Simulation summary

polar Pca2₁ ZrO2 containing Ga on 6.25% of cation sites together with compensating O-site vacancies on 1.56% of O sites, (001) layer under equibiaxial strain of -1%, one Zr30Ga2O63 special quasi-random cell, domain-wall-free polarization reversal through the tetragonal phase by HSE06 on r2SCAN+rVV10 geometries (remark: not checked against measurements; the reversed state isn't stable) → barrier height to the tetragonal (t) phase 9.9 meV per formula unit
polar Pca2₁ ZrO2 containing Y on 12.5% of cation sites together with compensating O-site vacancies on 3.12% of O sites, (111) layer under equibiaxial strain of 0%, one Zr28Y4O62 special quasi-random cell, domain-wall-free polarization reversal through the tetragonal phase by r2SCAN+rVV10 (remark: not checked against measurements; a more distorted form of the stress-free polar phase is lower; the reversed state isn't stable) → barrier height to the tetragonal (t) phase 5.4 meV per formula unit